Calculated properties

amorphous SiO2 with 4.1 OH per nm², Mo(CO)6 adsorbed on a full inhibitor layer of butanoic acid (bound by nPrCOOH + OH* → C4H7O2* + H2O; 3.4 per nm²), less one molecule per cell,, 1.45 nm² cell, gas at 10 Pa; transition-state theory on rev-vdW-DF2//r²SCAN+rVV10 (remark: not checked against measurements; one patch of a glass that a learned potential made; the slab has a lower form; with estimated vibrations); log10 of the equilibrium site occupancy (fraction of sites) by the intact molecule at 250 °C, neglecting reactions: -7.4
pristine Mo(110), benzotriazole adsorbed, 1.12 nm² slab cell, gas phase at 10 Pa; transition-state theory on r²SCAN+rVV10; log10 of the equilibrium site occupancy (fraction of sites) by the intact molecule at 250 °C, neglecting reactions: 0.0
amorphous Si3N4 with 4.3 NH2 and 4.3 NH per nm², carrying the product of Ru(dmbd)(CO)3 → Ru(dmbd)(CO)2* + CO, H2 adsorbed, 1.16 nm² slab cell, gas phase at 10 Pa; transition-state theory on ωB97M-V//r²SCAN+rVV10 (remark: not checked against measurements; one patch of a glass that a learned potential made; the slab has a lower form); log10 of the equilibrium site occupancy (fraction of sites) by the intact molecule at 250 °C, neglecting reactions: -7.8
pristine W(110), butylphosphonic acid adsorbed, 1.13 nm² slab cell, gas phase at 10 Pa; transition-state theory on rev-vdW-DF2//r²SCAN+rVV10 (remark: this method missed its lab check on desorption); log10 of the equilibrium site occupancy (fraction of sites) by the intact molecule at 250 °C, neglecting reactions: 0.0
amorphous Al$_2$O$_3$ with 7.2×10¹⁴ OH/cm², butanoic acid adsorbed, 1.11 nm² slab cell, gas phase at 10 Pa; transition-state theory on HSE06-D3(BJ)//r²SCAN+rVV10 (remark: not checked against measurements; one patch of a glass that a learned potential made; the slab has a lower form); log10 of the equilibrium site occupancy (fraction of sites) by the intact molecule at 250 °C, neglecting reactions: -0.6
pristine TiN(100), bis(ethylcyclopentadienyl)ruthenium adsorbed on a full inhibitor layer of 1-hexyne (bound by BuCCH → C6H9* + ½ H2; 5.6 per nm²), less one molecule per cell,, 1.78 nm² slab cell, gas phase at 10 Pa; transition-state theory on rev-vdW-DF2//r²SCAN+rVV10 (remark: not checked against measurements; its electronic state is in doubt; with estimated vibrations); log10 of the equilibrium site occupancy (fraction of sites) by the intact molecule at 250 °C, neglecting reactions: -9.4
pristine Ru(0001), MoF6 adsorbed, 1.01 nm² slab cell, gas phase at 10 Pa; transition-state theory on r²SCAN+rVV10; log10 of the equilibrium site occupancy (fraction of sites) by the intact molecule at 250 °C, neglecting reactions: 0.0
hydroxylated monoclinic ZrO$_2$($\bar{1}$11) with 4.5 bridging OH nm⁻², MoO2Cl2 adsorbed on a full inhibitor layer of (dimethylamino)trimethylsilane (bound by SiMe3(NMe2) + H* → SiC3H9* + C2H7N; 3.0 per nm²), 1.33 nm² slab cell, gas phase at 10 Pa; transition-state theory on HSE06-D3(BJ)//r²SCAN+rVV10 (remark: not checked against measurements; with estimated vibrations); log10 of the equilibrium site occupancy (fraction of sites) by the intact molecule at 400 °C, neglecting reactions: -10.3
amorphous HfO$_2$ with 6.7×10¹⁴ OH/cm², H2O adsorbed on a full inhibitor layer of methanesulfonic acid (bound by MeSO3H + OH* → CH3SO3* + H2O; 4.2 per nm²), 1.19 nm² slab cell, gas phase at 10 Pa; transition-state theory on optB88-vdW//r²SCAN+rVV10 (remark: r2SCAN+rVV10 missed its lab check on layers' densities and losses; one patch of a glass that a learned potential made); log10 of the equilibrium site occupancy (fraction of sites) by the intact molecule at 250 °C, neglecting reactions: -4.3